Simulation summary

formula  symmetry  system  method  band gap by PBE0 with 33% exact exchange [eV]
CoAgF3  R-3c  share: 33  PBE0 with 33% exact exchange  4.86